Simulation summary

Formula & Symmetry & Theory & Remark & Formation energy [eV per atom] & expt. \\
\hline
cubic BCsH$_{4}$ & F-43m & PBEsol & - & -0.41 & BCsH4 (Fm-3m): formation enthalpy = -264 kJ/mol (298 K) \\
rhombohedral IrKS$_{2}$ & R-3m & LDA & doubtful: it includes the strain energy of another functional's geometry & -0.55 & - \\
orthorhombic GaNi$_{4}$Y & Cmmm & r²SCAN+rVV10 & - & -0.47 & - \\
tetragonal Ag$_{2}$LaZn$_{4}$ & I4/mmm & PET-OMAD-S (machine-learned potential) & - & -0.25 & - \\
orthorhombic Ag$_{3}$Si & Pmm2 & r²SCAN & - & 0.23 & - \\
hexagonal C$_{2}$GaGeHf$_{4}$ & P-6m2 & rSCAN & doubtful: it includes the strain energy of another functional's geometry & -0.91 & - \\
Mg2CdTe2Se & Cmc21 & PBEsol & - & -0.77 & - \\
monoclinic Ag$_{2}$CdS$_{3}$SiTe & Cm & rev-vdW-DF2 & doubtful: it includes the strain energy of another functional's geometry & -0.40 & - \\
GaIn3PAs3 & Cm & vdW-DF3-opt1 & doubtful: it includes the strain energy of another functional's geometry & -0.21 & - \\
monoclinic O$_{2}$SSeSnSr$_{2}$ & Cm & r²SCAN+D3(BJ)-ATM & doubtful: it includes the strain energy of another functional's geometry & -2.18 & - \\
Au5Cd & P-62m & HSE06 & doubtful: it includes the strain energy of another functional's geometry & -0.11 & - \\
Ag2GaAlSe4 & I-4 & r²SCAN & - & -0.64 & - \\